{"formula": "Si-terminated fluorite CoSi2(111) with a flat, clean surface", "case": "(Co) subsurface layer 0.77 Å below the top layer as cut, p(1×1) cell", "xc": "PBEsol + Boltzmann transport", "remark": "the same calculation in r2SCAN missed its lab check on pure metals", "drift-momentum loss fraction 1 − p on electron scattering (specular = 0)": 0.333, "surface-scattering contribution to the resistivity–thickness product per surface, thick-film limit [μΩ cm nm]": 6.18, "degree of diffuse electron scattering 1 - p without relaxation (0 when purely specular)": 0.337, "excess resistivity × film thickness per surface, thick-film limit, assuming completely diffuse surface scattering [μΩ cm nm]": 18.58}
{"formula": "CH3CHNHCH3(ads) → CH3CNHCH3(ads) + H(ads) on Ni-terminated δ-Ni2Si(100) (axes b < a < c)", "xc": "optB88-vdW//rev-vdW-DF2", "remark": "not checked against measurements", "energy of reaction with all species adsorbed separately [eV]": 0.37}